Calculated properties

baddeleyite-type hafnium oxide, complex of interstitial O and Ti at the Hf position (O(i)–Ti(Hf)), charge +1, spin 1/2, about C1 symmetry, nucleus: O with 1 O at 1.36 Å and 3 Hf at 2.17 to 2.75 Å, part of the defect and with the most spin by r2SCAN on HSE06 geometries (remark: in a test radical the isotropic part was over 25% off the all-electron value) → isotropic hyperfine parameter a for ¹⁷O -68.7 MHz, ¹⁷O dipolar hyperfine coupling T (A∥ = a_iso + 2T) -93.0 MHz
bixbyite indium oxide, complex of N at the O position and Al at the In position (NO–AlIn), charge 0, spin 1/2, on the In site with 6 O at a mean 2.18 Å, about C1 symmetry, nucleus: O with 1 Al at 2.01 Å and 3 In at 2.21 to 2.26 Å, 2.68 Å from the atom with the most spin by DD-PBE0 on HSE06 geometries → isotropic hyperfine parameter a for ¹⁷O -20.6 MHz, ¹⁷O dipolar hyperfine coupling T (A∥ = a_iso + 2T) -11.3 MHz, ¹⁷O NQCC 2.18 MHz, Voronoi atomic spin population ρ 0.065 electrons
alpha-alumina (space group No. 167), complex of Zn at the Al position and Ca at the Al position (ZnAl–CaAl), charge -1, spin 1/2, about C1 symmetry, nucleus: O with 4 Al at 1.85 to 1.98 Å, 2.58 Å from the atom with the most spin by DD-PBE0 on HSE06 geometries → isotropic hyperfine parameter a for ¹⁷O -4.17 MHz, ¹⁷O dipolar hyperfine coupling T (A∥ = a_iso + 2T) -4.30 MHz, ¹⁷O NQCC 2.29 MHz, Voronoi atomic spin population ρ 0.022 electrons
rutile titanium dioxide (space group No. 136), Mo at the Ti position (MoTi), charge -1, spin 3/2, about D2h symmetry, nucleus: O with 2 Ti at 1.90 to 1.92 Å and 1 Mo at 2.06 Å, 2.06 Å from the atom with the most spin, mean of 4 alike by DFT-HSE06 → isotropic hyperfine parameter a for ¹⁷O 2.48 MHz, ¹⁷O dipolar hyperfine coupling T (A∥ = a_iso + 2T) 1.24 MHz, ¹⁷O NQCC 1.93 MHz, quadrupole asymmetry parameter 0.82, Voronoi atomic spin population ρ 0.061 electrons, spin-up minus spin-down s occupation in the atom's PAW sphere -0.001 electrons
wurtzite ZnO (space group P63mc), In on Zn's site next to N on O's site, charge +1, spin 1/2, about C1 symmetry, nucleus: O with 4 Zn at 1.97 to 1.99 Å, 3.12 Å from the atom with the most spin by DD-PBE0 on HSE06 geometries → isotropic hyperfine parameter a for ¹⁷O -10.4 MHz, ¹⁷O dipolar hyperfine coupling T (A∥ = a_iso + 2T) -7.65 MHz, ¹⁷O NQCC -0.54 MHz, Voronoi atomic spin population ρ 0.043 electrons
monoclinic gallium oxide, complex of Cl at the O position and Be at the Ga position (ClO–BeGa), charge +1, spin 1/2, on the Ga site with 4 O at a mean 1.84 Å and the O site with 3 Ga at a mean 1.91 Å, about C1 symmetry, nucleus: O with 3 Ga at 1.88 to 2.03 Å, 2.31 Å from the atom with the most spin by r2SCAN on HSE06 geometries (remark: in a test radical the isotropic part was over 25% off the all-electron value) → isotropic hyperfine parameter a for ¹⁷O -75.1 MHz, ¹⁷O dipolar hyperfine coupling T (A∥ = a_iso + 2T) -54.6 MHz
HfZrO4 (space group Pc), F on O's site next to Ga on Hf's site, polar orthorhombic phase, Hf and Zr in alternate (001) planes, charge -1, spin 1/2, on the O site with 2 Hf and 1 Zr at a mean 2.11 Å, about C1 symmetry, nucleus: O with 1 Ga at 1.98 Å, 2 Zr at 2.15 to 2.21 Å and 1 Hf at 2.21 Å, 1.98 Å from the atom with the most spin by PBEsol on HSE06 geometries (remark: this charge is never the stable one) → isotropic hyperfine parameter a for ¹⁷O -74.8 MHz, ¹⁷O dipolar hyperfine coupling T (A∥ = a_iso + 2T) -7.24 MHz, ¹⁷O NQCC 1.38 MHz, Voronoi atomic spin population ρ 0.058 electrons
α-quartz germanium dioxide, Mg at the Ge position (MgGe), charge -1, spin 1/2, about C2 symmetry, nucleus: O with 1 Ge at 1.74 Å and 1 Mg at 1.96 Å, with the most spin, mean of 2 alike by r2SCAN on HSE06 geometries (remark: in a test radical the isotropic part was over 25% off the all-electron value) → isotropic hyperfine parameter a for ¹⁷O -55.9 MHz, ¹⁷O dipolar hyperfine coupling T (A∥ = a_iso + 2T) -71.1 MHz
hafnium silicate (space group No. 141), Mn at the Hf position (MnHf), charge -1, spin 2, about C2v symmetry, nucleus: O with 1 Si at 1.61 Å, 1 Hf at 2.07 Å and 1 Mn at 2.22 Å, 2.22 Å from the atom with the most spin, mean of 2 alike by PBEsol on HSE06 geometries → isotropic hyperfine parameter a for ¹⁷O -9.49 MHz, ¹⁷O dipolar hyperfine coupling T (A∥ = a_iso + 2T) -2.17 MHz, ¹⁷O NQCC -2.60 MHz, Voronoi atomic spin population ρ 0.054 electrons
zircon-type ZrSiO4, Zr vacancy (VZr), charge -1, spin 1/2, about C1 symmetry, nucleus: O with 1 Si at 1.61 Å and 2 Zr at 2.14 to 2.29 Å, 2.75 Å from the atom with the most spin by r2SCAN on HSE06 geometries (remark: this charge is never the stable one; the state is in doubt; in a test radical the isotropic part was over 25% off the all-electron value) → isotropic hyperfine parameter a for ¹⁷O -2.33 MHz, ¹⁷O dipolar hyperfine coupling T (A∥ = a_iso + 2T) -5.38 MHz
MgO (space group Fm-3m), N on O's site next to N on O's site, charge +3, spin 1/2, about C2v symmetry, nucleus: O with 6 Mg at 2.07 to 2.15 Å, 2.87 Å from the atom with the most spin, mean of 4 alike by DFT-HSE06 → isotropic hyperfine parameter a for ¹⁷O -3.00 MHz, ¹⁷O dipolar hyperfine coupling T (A∥ = a_iso + 2T) -1.36 MHz, ¹⁷O NQCC 0.47 MHz, quadrupole asymmetry parameter 0.46, Voronoi atomic spin population ρ 0.007 electrons, spin-up minus spin-down p occupation in the atom's PAW sphere 0.005 electrons
monoclinic zirconia (space group No. 14), Ni at the Zr position (NiZr), charge +2, spin 1, about C1 symmetry, nucleus: O with 3 Zr at 2.06 to 2.14 Å, 4.73 Å from the atom with the most spin by r2SCAN on HSE06 geometries (remark: a lower, rearranged state exists; in a test radical the isotropic part was over 25% off the all-electron value) → isotropic hyperfine parameter a for ¹⁷O -6.41 MHz, ¹⁷O dipolar hyperfine coupling T (A∥ = a_iso + 2T) -6.70 MHz
hexagonal lanthanum oxide (space group No. 164), complex of Zr at the La position and Hf at the La position (ZrLa–HfLa), charge +1, spin 1/2, about Cs symmetry, nucleus: O with 1 Zr at 2.07 Å and 3 La at 2.40 to 2.44 Å, 2.07 Å from the atom with the most spin, mean of 2 alike by PBEsol on HSE06 geometries (remark: this charge is never the stable one) → isotropic hyperfine parameter a for ¹⁷O -0.78 MHz, ¹⁷O dipolar hyperfine coupling T (A∥ = a_iso + 2T) -3.67 MHz, Voronoi atomic spin population ρ 0.059 electrons
alpha-quartz SiO2 (space group P3221), interstitial Ir, charge 0, spin 1/2, about C1 symmetry, nucleus: O with 2 Si at 1.61 Å, 3.35 Å from the atom with the most spin by DFT-HSE06 → isotropic hyperfine parameter a for ¹⁷O -2.85 MHz, ¹⁷O dipolar hyperfine coupling T (A∥ = a_iso + 2T) -0.49 MHz, ¹⁷O NQCC -5.20 MHz, quadrupole asymmetry parameter 0.19, Voronoi atomic spin population ρ 0.002 electrons, spin-up minus spin-down p occupation in the atom's PAW sphere 0.001 electrons
tetragonal SrTiO3 (space group I4/mcm), Ni on Ti's site, charge -1, spin 1/2, about C1 symmetry, nucleus: O with 1 Ni at 1.92 Å, 1 Ti at 1.92 Å and 4 Sr at 2.66 to 2.79 Å, 1.92 Å from the atom with the most spin by PBEsol on HSE06 geometries (remark: some of the distortion may be the host's own) → isotropic hyperfine parameter a for ¹⁷O -12.1 MHz, ¹⁷O dipolar hyperfine coupling T (A∥ = a_iso + 2T) -1.27 MHz, ¹⁷O NQCC -4.94 MHz, Voronoi atomic spin population ρ 0.003 electrons
bixbyite yttrium oxide, complex of an Y vacancy and N at the O position (VY–NO), charge -3, spin 1/2, on the Y site with 6 O at a mean 2.28 Å, about C1 symmetry, nucleus: O with 4 Y at 2.23 to 2.43 Å, 2.87 Å from the atom with the most spin by r2SCAN on HSE06 geometries (remark: in a test radical the isotropic part was over 25% off the all-electron value) → isotropic hyperfine parameter a for ¹⁷O -5.23 MHz, ¹⁷O dipolar hyperfine coupling T (A∥ = a_iso + 2T) -3.34 MHz
IGZO (space group No. 10), oxygen divacancy (VO–VO), Ga and Zn ordered in rows, charge +1, spin 1/2, on the O site with 3 In and 1 Zn at a mean 2.12 Å and the O site with 3 In and 1 Zn at a mean 2.12 Å, about C2h symmetry, nucleus: O with 1 Zn at 1.98 Å and 3 In at 2.15 to 2.17 Å, 3.91 Å from the atom with the most spin, mean of 4 alike by DFT-HSE06 (remark: this charge is never the stable one) → isotropic hyperfine parameter a for ¹⁷O -9.66 MHz, ¹⁷O dipolar hyperfine coupling T (A∥ = a_iso + 2T) -1.68 MHz, Voronoi atomic spin population ρ 0.013 electrons, spin-up minus spin-down s occupation in the atom's PAW sphere 0.001 electrons, spin-up minus spin-down p occupation in the atom's PAW sphere 0.007 electrons